Computed values

[LDA] In3Ti2SnO6 (C2/m) (remark: doubtful: it includes the strain energy of another functional's geometry): excess enthalpy over a mechanical mixture of R-3m InSnO2 and R-3m InTiO2 = -58.44 meV per atom
[LDA] monoclinic indium titanium tin oxide (In3TiSn2O6) (No. 12) (remark: doubtful: it includes the strain energy of another functional's geometry): excess enthalpy over a mechanical mixture of R-3m InSnO2 and R-3m InTiO2 = -38.27 meV per atom